Computed values

According to HSE06 on r2SCAN+rVV10 geometries, rutile TiO2–GeO2 with (101) superlattice ordering (period of 2 + 1 cation planes, relaxed to zero stress) (remark: not checked against measurements) has an energy relative to 0.667 rutile TiO2 + 0.333 rutile GeO2 of 68.3 meV per formula unit.